[GGA-PBEsol] tetragonal TaCu2Al intermetallic [P4/mmm, no. 123]: Θ_D (elastic) = 367.2 K